Simulation summary

The band of the symmetric C-H stretch of CH2 bonded to C and O (the higher in wavenumber of 2 such; one mode per cell) at the reacting site after the step O-HfCl3* + glycol → O-HfCl2(OCH2CH2OH)* + HCl (earlier: HfCl4 binds at O-H and loses Cl as HCl) on OH-terminated α-cristobalite SiO₂(101) with 4.9 single Si-OH groups per nm² (cell area 1.6 nm²) was studied in r2SCAN+rVV10 (remark: the product may have lower forms), where its ⟨d⟩ of the stretching bonds equals 1.094 Å and its bond-parallel Cartesian force constant k_∥ between the two bonded atoms equals 29.9 eV/Å².